DFT results

Formula, Functional, Minimum bond length from adsorbed-species carbon to surface rhodium [angstrom], Largest C-C bond length inside the adsorbate [angstrom], Longest intra-adsorbate C-H bond length [angstrom]
CH2CHCC on the (100) surface of rhodium, rev-vdW-DF2, 2.00, 1.46, 1.11